First-principles data

Q: What does r2SCAN give for an O atom (bonded to 2 In and 1 Ga; 2.66 Å from the defect) at an O vacancy (charge +2; the missing O was bonded to 2 In, 1 Ga and 1 Zn; nearest metals Ga at 2.1 Å, In at 2.3 Å, Zn at 2.6 Å, In at 3.1 Å and Zn at 3.3 Å) in In-Ga-Zn oxide (amorphous, 1:2:1 metal atomic ratio) (remark: such values missed their lab check; a learned potential made the glass)?
A: The electric quadrupole coupling constant C_Q of the O-17 nucleus is 4.42 MHz and the electric-field-gradient (EFG) asymmetry η is 0.29.

Q: What does HSE06 on r2SCAN geometries give for an O atom (bonded to 3 Zn at 1.84 to 1.87 Å) in Ga-Zn-O in the amorphous phase (Ga:Zn at. ratio 1:2) (defect-free, quenched sample 3) (remark: such values missed their lab check; a learned potential made the glass)?
A: The electric quadrupole coupling constant C_Q of the O-17 nucleus is 5.07 MHz.

Task: estimate the LAK on r2SCAN geometries result for an O atom (bonded to 2 In and 1 Zn; 3.76 Å from the defect) at an O vacancy (charge +2; the missing O was bonded to 2 In and 2 Zn; nearest metals In at 2.1 Å, In at 2.2 Å, Zn at 2.4 Å, Zn at 2.7 Å and Zn at 3.3 Å) in In-Zn-O in the amorphous phase (In:Zn at. ratio 1:1) (remark: such values missed their lab check; a learned potential made the glass).
Answer: electric quadrupole coupling constant C_Q of the O-17 nucleus 4.95 MHz

Task: estimate the r2SCAN result for an O atom (bonded to 4 In; to 3 In and 1 Zn without the defect; 3.90 Å from the defect) at an O vacancy (charge +2; the missing O was bonded to 2 In and 2 Zn; nearest metals In at 2.1 Å, Zn at 2.4 Å, In at 2.5 Å, Zn at 2.7 Å and Zn at 2.9 Å) in In-Ga-Zn oxide (amorphous, 5:1:3 metal atomic ratio) (remark: such values missed their lab check; a learned potential made the glass; includes a lasting rearrangement of the glass).
Answer: electric quadrupole coupling constant C_Q of the O-17 nucleus 2.88 MHz and electric-field-gradient (EFG) asymmetry η 0.65

Task: estimate the LAK on r2SCAN geometries result for an O atom (bonded to 3 Ga; 2.63 Å from the defect) at an O vacancy holding two H (charge +2; as one H on metal and a hydroxyl; the missing O was bonded to 2 Ga and 1 Zn; nearest metals Ga at 1.9 Å, Ga at 2.2 Å, Zn at 2.6 Å, Ga at 3.0 Å and Ga at 3.6 Å) in In-Ga-Zn oxide (amorphous, 1:4:1 metal atomic ratio) (remark: such values missed their lab check; a learned potential made the glass).
Answer: electric quadrupole coupling constant C_Q of the O-17 nucleus 4.84 MHz

Q: What does r2SCAN give for an O atom (bonded to 3 In; to 4 In without the defect; 3.34 Å from the defect) at an O vacancy with one H 2.6 Å away (charge -1; as H on metal; the missing O was bonded to 4 In; the metals nearest to the vacant site are In at 1.8 Å, In at 2.1 Å, In at 2.3 Å, In at 3.0 Å and In at 3.9 Å) in amorphous-phase In2O3 (remark: such values missed their lab check; a learned potential made the glass; it may ionize in a larger cell; metals trap two of the electrons, and in HSE06 such forms are almost never as stable as charge +1)?
A: The electric quadrupole coupling constant C_Q of the O-17 nucleus is -2.07 MHz and the electric-field-gradient (EFG) asymmetry η is 0.82.

Q: What does HSE06 on r2SCAN geometries give for an O atom (bonded to 3 Ga at 1.86 to 1.93 Å) (the lower in coupling of 2 such) in Ga-Zn-O in the amorphous phase (Ga:Zn at. ratio 5:1) (defect-free, quenched sample 7) (remark: such values missed their lab check; a learned potential made the glass)?
A: The electric quadrupole coupling constant C_Q of the O-17 nucleus is 3.23 MHz.

Q: What does r2SCAN give for an O atom (bonded to 2 In and 1 Ga; 3.30 Å from the defect) (the lower in coupling of 2 such) at an O vacancy (charge 0; the missing O was bonded to 2 In and 1 Ga; nearest metals In at 1.5 Å, Ga at 1.7 Å, Zn at 2.5 Å, In at 2.7 Å and Ga at 3.0 Å) in amorphous InGaZnO4 of low density (4.75 g/cm³) (remark: such values missed their lab check; a learned potential made the glass; includes a lasting rearrangement of the glass)?
A: The electric quadrupole coupling constant C_Q of the O-17 nucleus is 4.35 MHz and the electric-field-gradient (EFG) asymmetry η is 0.30.